| formula | symmetry | theory | calculated band gap [eV] |
|---|---|---|---|
| TaCBr | P3m1 | HSE06 | 2.3 |